- monoclinic ZrO4C (space group C2): r2SCAN+rVV10 cell volume per atom 12.5 Å³/atom
- AgTcO(AsO4) (space group C2/c): r²SCAN cell volume per atom 12.6 Å³/atom
- monoclinic Nb3As4 (space group C2/m): r2SCAN+rVV10 cell volume per atom 17.7 Å³/atom
- orthorhombic RuAgLaO4 (space group Pmc2_1): r²SCAN cell volume per atom 14.6 Å³/atom